First-principles data

compound  symmetry  system  theory  a_iso(¹⁴N) [MHz]  nitrogen-14 anisotropic hyperfine parameter (A∥ − a)/2 [MHz]  ¹⁴N nuclear quadrupole coupling constant [MHz]  η  Voronoi atomic spin population ρ [electrons]  PAW-sphere s spin population of the atom [electrons]
wurtzite AlN  P63mc  Y on Al's site next to Zn on Al's site, charge 0, spin 1/2, about Cs symmetry, nucleus: N with 2 Al at 1.86 to 1.87 Å, 1 Zn at 2.07 Å and 1 Y at 2.17 Å, with the most spin  HSE06  23.4  30.0  5.05  0.13  0.632  0.016